Q: What does rev-vdW-DF2 give for the reaction Ru(tmm)(CO)3* + O* → Ru(CH2C(CH)CH2)(CO)3* + OH* on Ru(10-15) (tmm: trimethylenemethane) (remark: this method puts whole depositions too far uphill)?
A: The surface reaction energy ΔE, each adsorbate in its own cell is -0.26 eV.

Task: estimate the a collision-limit estimate on PBE0-D3(BJ) result for the gas-phase reaction SnI2 → SnI + I (remark: not checked against measurements; spin-orbit coupling is treated only roughly).
Answer: upper-limit estimate of log10(k_∞ / s⁻¹) at T = 200 °C -12.8, upper-limit estimate of log10(k_∞ / s⁻¹) at T = 300 °C -7.8 and upper-limit estimate of log10(k_∞ / s⁻¹) at T = 400 °C -4.3

Task: estimate the transition-state theory on rev-vdW-DF2//r2SCAN+rVV10 result for the reaction O-H* + Ru(EtCp)2 → O-Ru(EtCp)* + EtCpH (Ru(EtCp)2 = bis(ethylcyclopentadienyl)ruthenium) at a full inhibitor layer of butyltrihydroxysilane (bound by Si(nBu)(OH)3 → SiC4H11O3* + H*; 2.8 per nm²), less one molecule per cell, on methyl-terminated amorphous SiO2 with residual OH (2.8 Si-CH3 and 1.4 OH per nm²), a model of SiOCH (supercell area 1.45 nm², p_gas = 10 Pa) (remark: not checked against measurements; one patch of a glass that a learned potential made; the slab may have a lower form; with estimated vibrations).
Answer: base-10 logarithm of the per-site net rate in s⁻¹ at 150 °C, assuming no competing reactions -25.4, base-10 logarithm of the per-site net rate in s⁻¹ at 250 °C, assuming no competing reactions -20.8 and base-10 logarithm of the per-site net rate in s⁻¹ at 350 °C, assuming no competing reactions -17.6

Q: What does r2SCAN+rVV10 give for wurtzite Ga0.75Sc0.25N alloyed with B at 12.5% of the cation sites (fully relaxed Ga30Sc12B6N48 supercell, one special quasi-random structure)?
A: The mean atomic charge of Ga from Bader analysis is 1.64 e, the mean atomic charge of B from Bader analysis is 2.24 e, the mean atomic charge of Sc from Bader analysis is 1.90 e and the mean atomic charge of N from Bader analysis is -1.78 e.

Q: What does HSE06-D3//r2SCAN+rVV10 give for HNMe2 adsorbed on fluorinated monoclinic HfO2(-111), with 18.3 F per nm² (molecular adsorption, coverage 0.76 nm⁻²) (remark: not checked against measurements; the surface is metastable, as it has a lower form; a bond of the surface opens)?
A: The E_slab+ads − E_slab − E_ads,free is -1.40 eV.

Q: What does HSE give for polar orthorhombic (Pca21) Hf0.5Zr0.5O2 with S on 3.12% of the anion sites (fully relaxed Hf16Zr16O62S2 supercell, one special quasi-random structure) (remark: not checked against measurements)?
A: The unit-cell edge length a is 5.284 angstrom, the cell length b is 5.085 angstrom and the unit-cell dimension along the c axis is 5.087 angstrom.

Task: estimate the RPBE//rev-vdW-DF2 result for the surface step SiI3OC(CH3)(CHC(CH3)(O))* → acac* + SiI3* on the Co/Si-terminated CoSi(100) surface (acac: acetylacetonate) (remark: not checked against measurements; a lower, chelated state may have been missed).
Answer: surface reaction energy ΔE, each adsorbate in its own cell -1.33 eV

Q: What does r2SCAN-D4//ωB97X-D3(BJ) give for the gas-phase dissociative electron attachment e⁻ + SnH2(OMe) → SnH(OMe)⁻ + H (remark: not checked against measurements)?
A: The thermochemical onset at 0 K is 0.56 eV.